First-principles data

r2SCAN run on CdAlNO (No. 26) finished: effective mass of electrons = 0.24 mₑ
PBEsol run on Ba4Hf3O10 (No. 139), ε_[001] = -3%, uniaxial finished: effective mass of electrons = 0.48 mₑ
r2SCAN+D3(BJ) run on carbon ditelluride (No. 60), (001) biaxial strain, ε = +1.2% (remark: doubtful) finished: effective mass of electrons = 0.77 mₑ
revTPSS run on USrO4 (No. 166) (remark: doubtful) finished: effective mass of electrons = 3.63 mₑ
rev-vdW-DF2 run on Mg2CdSn3O6 (Cm), +6.75% shear strain between [100] and [010] finished: effective mass of electrons = 0.31 mₑ
r2SCAN run on ScGa2YN4 (Pmm2) finished: effective mass of electrons = 0.26 mₑ
MS0 run on BeCu2I4 (I-42m) finished: effective mass of electrons = 0.25 mₑ
PBEsol run on Al3N2P (No. 36) finished: effective mass of electrons = 0.38 mₑ